monoclinic HfO2 (space group P21/c), Al on Hf's site next to Sc on Hf's site, charge -1, spin 1/2, about C1 symmetry, nucleus: Sc with 7 O at 2.04 to 2.76 Å, part of the defect, 2.76 Å from the atom with the most spin / DFT-HSE06 (remark: transition-metal guests' couplings missed their lab check; this charge is never the stable one) / smallest-magnitude principal value of the ⁴⁵Sc hyperfine tensor: 0.37 MHz / scandium-45 principal hyperfine parameter of second-largest magnitude: 0.50 MHz / largest-magnitude principal value of the ⁴⁵Sc hyperfine tensor: 6.56 MHz / core spin-polarisation part of the isotropic HFCC of scandium-45: -0.23 MHz